Simulation summary

| Compound | Space group | Method | Result |
|---|---|---|---|
| AcNiZn | P-6m2 | r2SCAN | mean Bader basin volume (Ac) 26.6 Å³; mean Bader basin volume (Ni) 21.1 Å³; mean Bader basin volume (Zn) 20.2 Å³ |
| SnFe2P | Pmmn, No. 59 | r2SCAN | mean Bader basin volume (Fe) 11.5 Å³; mean Bader basin volume (Sn) 21.1 Å³; mean Bader basin volume (P) 15.6 Å³ |
| C4H8Cl2CuN2O4 | C2/c, No. 15 | r²SCAN+rVV10 | mean Bader basin volume (N) 9.0 Å³; mean Bader basin volume (H) 3.2 Å³; mean Bader basin volume (Cu) 10.3 Å³; mean Bader basin volume (C) 10.4 Å³; mean Bader basin volume (O) 15.0 Å³; mean Bader basin volume (Cl) 30.7 Å³ |
| V2Ta2TiB6 | Cmmm, No. 65 | r2SCAN | mean Bader basin volume (Ti) 8.2 Å³; mean Bader basin volume (Ta) 12.6 Å³; mean Bader basin volume (V) 9.4 Å³; mean Bader basin volume (B) 9.1 Å³ |
| ordered Ba3PtBr1.5Cl0.5 | C2/m, No. 12 | r²SCAN+rVV10 | mean Bader basin volume (Ba) 30.4 Å³; mean Bader basin volume (Pt) 42.5 Å³; mean Bader basin volume (Br) 42.0 Å³; mean Bader basin volume (Cl) 34.1 Å³ |
| W4VTa5 | P4/mmm, No. 123 | r2SCAN | mean Bader basin volume (Ta) 15.5 Å³; mean Bader basin volume (V) 13.0 Å³; mean Bader basin volume (W) 19.0 Å³ |
| C9H14N3O10S3Tb | P-1, No. 2 | r²SCAN+rVV10 | mean Bader basin volume (N) 14.9 Å³; mean Bader basin volume (H) 3.4 Å³; mean Bader basin volume (Tb) 13.1 Å³; mean Bader basin volume (C) 6.6 Å³; mean Bader basin volume (O) 16.0 Å³; mean Bader basin volume (S) 25.1 Å³ |
| Sc6CrO12 | R-3 | r2SCAN | mean Bader basin volume (Sc) 8.4 Å³; mean Bader basin volume (Cr) 6.0 Å³; mean Bader basin volume (O) 12.6 Å³ |
| LaCoSiN | P4/nmm | r2SCAN | mean Bader basin volume (La) 19.4 Å³; mean Bader basin volume (Co) 14.1 Å³; mean Bader basin volume (Si) 10.9 Å³; mean Bader basin volume (N) 15.8 Å³ |
| TcZnBa2O6 | Fm-3m, No. 225 | r2SCAN | mean Bader basin volume (Ba) 20.9 Å³; mean Bader basin volume (Zn) 8.6 Å³; mean Bader basin volume (Tc) 8.8 Å³; mean Bader basin volume (O) 12.1 Å³ |
| CoPdCl4 | C2/c | r²SCAN+U+rVV10 | mean Bader basin volume (Co) 10.6 Å³; mean Bader basin volume (Pd) 17.1 Å³; mean Bader basin volume (Cl) 26.4 Å³ |
| Au2Pd3B | Immm, No. 71 | r2SCAN | mean Bader basin volume (Pd) 15.2 Å³; mean Bader basin volume (Au) 18.5 Å³; mean Bader basin volume (B) 5.9 Å³ |
| ZrMg14Y | Pm, No. 6 | r2SCAN | mean Bader basin volume (Y) 21.7 Å³; mean Bader basin volume (Mg) 20.1 Å³; mean Bader basin volume (Zr) 70.3 Å³ |
| AlGa8 | P-1, No. 2 | r2SCAN | mean Bader basin volume (Ga) 18.6 Å³; mean Bader basin volume (Al) 14.6 Å³ |
| Sn6PtSb | C2/m, No. 12 | r2SCAN | mean Bader basin volume (Pt) 26.1 Å³; mean Bader basin volume (Sn) 29.0 Å³; mean Bader basin volume (Sb) 34.0 Å³ |
| ZnRb6O4 | P63mc, No. 186 | r2SCAN | mean Bader basin volume (Rb) 24.7 Å³; mean Bader basin volume (Zn) 11.2 Å³; mean Bader basin volume (O) 18.2 Å³ |
| CoPd2Al3 | P4/mmm | r2SCAN | mean Bader basin volume (Co) 18.6 Å³; mean Bader basin volume (Pd) 21.3 Å³; mean Bader basin volume (Al) 6.3 Å³ |
| Ca4NF5 | Immm, No. 71 | r2SCAN | mean Bader basin volume (Ca) 12.1 Å³; mean Bader basin volume (N) 19.3 Å³; mean Bader basin volume (F) 16.1 Å³ |
| CuPtZr4 | Cmmm, No. 65 | r2SCAN | mean Bader basin volume (Zr) 17.6 Å³; mean Bader basin volume (Pt) 26.7 Å³; mean Bader basin volume (Cu) 18.6 Å³ |
| NbWPd6 | Pmm2 | r2SCAN | mean Bader basin volume (Nb) 12.7 Å³; mean Bader basin volume (W) 14.2 Å³; mean Bader basin volume (Pd) 15.6 Å³ |
| LuNaK2P2 | Ibam, No. 72 | r²SCAN+rVV10 | mean Bader basin volume (K) 24.5 Å³; mean Bader basin volume (Na) 9.9 Å³; mean Bader basin volume (Lu) 16.9 Å³; mean Bader basin volume (P) 47.2 Å³ |
| Yb5Si4 | Pnma | r2SCAN | mean Bader basin volume (Yb) 17.5 Å³; mean Bader basin volume (Si) 30.5 Å³ |
| AgBa4 | I4/m, No. 87 | r2SCAN | mean Bader basin volume (Ba) 52.3 Å³; mean Bader basin volume (Ag) 50.3 Å³ |
| NaMg3AlMo5O20 | P-1 | r2SCAN | mean Bader basin volume (Na) 9.4 Å³; mean Bader basin volume (Mg) 4.7 Å³; mean Bader basin volume (Al) 3.3 Å³; mean Bader basin volume (Mo) 10.9 Å³; mean Bader basin volume (O) 16.4 Å³ |